Task: estimate the DFT-r2SCAN result for the Au_{Pt} defect in Ca2PtSi (space group #160) (1-in-7 replacement).
Answer: electronic density of states near the Fermi level (within about 0.4 eV) 0.601 states/eV per atom

Q: What does optPBE-vdW give for La2CoZnBi (space group #123)?
A: The electronic density of states near the Fermi level (within about 0.4 eV) is 0.434 states/eV per atom.

Q: What does DFT-r2SCAN give for the Au_{Pt} defect (site 3 of 4) in HfPt9Zn2 (space group #123) (1-in-18 replacement)?
A: The electronic density of states near the Fermi level (within about 0.4 eV) is 0.625 states/eV per atom.

Q: What does DFT-PBEsol give for HfTi5N5 (space group #12)?
A: The electronic density of states near the Fermi level (within about 0.4 eV) is 0.464 states/eV per atom, the Voigt–Reuss–Hill shear modulus is 147.8 GPa, the polycrystalline Young's modulus (Hill) is 370.5 GPa and the ν_VRH is 0.254.

Q: What does DFT-HSE06 give for Re substituting for W (next to 3 Mo, 4 Ta and 7 W) in Ta2W4Mo (space group R-3m) (1 in 16)?
A: The electronic density of states near the Fermi level (within about 0.4 eV) is 0.300 states/eV per atom.

Task: estimate the DFT (LDA) result for a neutral W vacancy (site 2 of 2) in W2MoVSe8 (space group Pmm2) (24-atom cell).
Answer: electronic density of states near the Fermi level (within about 0.4 eV) 0.646 states/eV per atom

Q: What does DFT-PBEsol give for the Se_{Te} defect in MgPtTe (space group #216) (1-in-8 replacement)?
A: The electronic density of states near the Fermi level (within about 0.4 eV) is 0.195 states/eV per atom.

Q: What does optB88-vdW give for Ga substituting for Al (site 2 of 4) in Hf3NbAl8 (space group Cm) (1 in 24)?
A: The electronic density of states near the Fermi level (within about 0.4 eV) is 0.414 states/eV per atom.

Task: estimate the r2SCAN+SOC result for a neutral K vacancy in K2BaTa3O9 (space group P-3m1) (30-atom cell).
Answer: electronic density of states near the Fermi level (within about 0.4 eV) 0.122 states/eV per atom

Q: What does optB88-vdW give for the As_{Ta} defect in theta-tantalum nitride (space group #187) (1-in-18 replacement)?
A: The electronic density of states near the Fermi level (within about 0.4 eV) is 0.106 states/eV per atom.

Task: estimate the DFT-HSE06 result for the Va_{Ga}^{×} defect (site 5 of 5) in Y2PdGa7 (space group #99) (simulation box of 30 atoms).
Answer: electronic density of states near the Fermi level (within about 0.4 eV) 0.244 states/eV per atom

Task: estimate the DFT-PBEsol result for the Va_{Bi}^{×} defect in AgInBi (space group #216) (simulation box of 24 atoms).
Answer: electronic density of states near the Fermi level (within about 0.4 eV) 0.470 states/eV per atom

Q: What does DFT-HSE06 give for the O_{i}^{×} defect in Ti2WCu (space group #123) (simulation box of 32 atoms)?
A: The electronic density of states near the Fermi level (within about 0.4 eV) is 0.682 states/eV per atom.

Q: What does DFT-PBEsol give for C15 TaCo2 (space group Fd-3m)?
A: The electronic density of states near the Fermi level (within about 0.4 eV) is 1.406 states/eV per atom, the spin polarisation in the vicinity of the Fermi level is -11.35 % and the max. atomic spin moment ms is 0.324 Bohr magnetons.

Q: What does HSE12s give for Au6GeBi2 (space group #147)?
A: The electronic density of states near the Fermi level (within about 0.4 eV) is 0.285 states/eV per atom.

Task: estimate the DFT-r2SCAN result for Cu substituting for Pd (site 3 of 3) in Fe3Co4Pd3 (space group P3m1) (16.7% Cu).
Answer: electronic density of states near the Fermi level (within about 0.4 eV) 0.790 states/eV per atom, spin polarisation in the vicinity of the Fermi level -64.86 %, total magnetic moment per cell 33.26 Bohr magnetons and max. atomic spin moment ms 2.911 Bohr magnetons

Task: estimate the HISS result for the Va_{Pd}^{×} defect (site 4 of 4) in Pd9CuIn2 (space group #123) (simulation box of 24 atoms).
Answer: electronic density of states near the Fermi level (within about 0.4 eV) 0.423 states/eV per atom

Q: What does BEEF-vdW give for the N_{H} defect in perovskite LiNiH3 (1-in-24 replacement)?
A: The electronic density of states near the Fermi level (within about 0.4 eV) is 0.182 states/eV per atom, the spin polarisation in the vicinity of the Fermi level is -8.57 %, the total magnetic moment per cell is 1.744 Bohr magnetons and the max. atomic spin moment ms is 0.601 Bohr magnetons.

Task: estimate the DFT-PBEsol result for the Va_{Se}^{×} defect (6-fold site) in Ag3Mn3VSe8 (space group #166) (simulation box of 30 atoms).
Answer: electronic density of states near the Fermi level (within about 0.4 eV) 0.482 states/eV per atom, spin polarisation in the vicinity of the Fermi level 46.25 %, total magnetic moment per cell 25.98 Bohr magnetons and max. atomic spin moment ms 3.760 Bohr magnetons

Task: estimate the OFR2 result for SrCa2Zn2 (space group #139).
Answer: electronic density of states near the Fermi level (within about 0.4 eV) 0.927 states/eV per atom

Task: estimate the DFT-HSE06 result for TaNbC2 (space group #2).
Answer: electronic density of states near the Fermi level (within about 0.4 eV) 0.284 states/eV per atom

Task: estimate the DFT-PBEsol result for Ti17CuAg9 (space group #107).
Answer: electronic density of states near the Fermi level (within about 0.4 eV) 0.821 states/eV per atom

Q: What does DFT-PBEsol give for the K_{Ba} defect (3-fold site) in Ba4O3 (space group #166) (1-in-16 replacement)?
A: The electronic density of states near the Fermi level (within about 0.4 eV) is 0.353 states/eV per atom.

Task: estimate the HISS result for the Va_{Y}^{×} defect (6-fold site) in Y4GaN3 (space group #194) (simulation box of 48 atoms) (remark: doubtful).
Answer: electronic density of states near the Fermi level (within about 0.4 eV) 0.131 states/eV per atom

Task: estimate the mBEEF result for the Va_{Ga}^{×} defect in Y2GaSi2 (space group #127) (simulation box of 30 atoms).
Answer: electronic density of states near the Fermi level (within about 0.4 eV) 0.344 states/eV per atom

Task: estimate the DFT-HSE06 result for the Ti_{Nb} defect (next to 2 Al, 6 Mo and 6 Nb) in Nb6Mo5Al (space group #12) (1-in-12 replacement).
Answer: electronic density of states near the Fermi level (within about 0.4 eV) 0.538 states/eV per atom

Task: estimate the AM05 result for TaV2Ni6Zn3 (space group #65).
Answer: electronic density of states near the Fermi level (within about 0.4 eV) 0.662 states/eV per atom

Q: What does r2SCAN+D3(BJ) give for Ag substituting for Rh in TaNbMoRh (space group F-43m) (1 in 8)?
A: The electronic density of states near the Fermi level (within about 0.4 eV) is 0.804 states/eV per atom.

Q: What does DFT (LDA) give for the Si_{As} defect in rocksalt indium arsenide (with 12.5% silicon)?
A: The electronic density of states near the Fermi level (within about 0.4 eV) is 0.495 states/eV per atom.

Task: estimate the DFT-PBEsol result for the Va_{Au}^{×} defect in Rh2AuIn (space group #123) (simulation box of 32 atoms).
Answer: electronic density of states near the Fermi level (within about 0.4 eV) 0.885 states/eV per atom

Task: estimate the N12 result for the C_{N} defect (next to 3 Hf and 3 Zr) in Hf3Zr5N8 (space group #166) (1-in-16 replacement).
Answer: electronic density of states near the Fermi level (within about 0.4 eV) 0.301 states/eV per atom

Q: What does DFT-r2SCAN give for Sn substituting for Cr (12-fold site) in LaCrOSe2 (space group C2/m) (1 in 6)?
A: The electronic density of states near the Fermi level (within about 0.4 eV) is 0.117 states/eV per atom, the spin polarisation in the vicinity of the Fermi level is 17.38 %, the total magnetic moment per cell is 14.74 Bohr magnetons and the max. atomic spin moment ms is 3.139 Bohr magnetons.